Calculations on As4Be2GeSn in I-4, tetragonal with r²SCAN yield an E_hull of 11 meV atom⁻¹, a cohesive energy per atom of 3.51 eV/atom, a theoretical density of 5.03 g/cm^3 and a DFT+SOC formation energy of -0.237 eV/atom.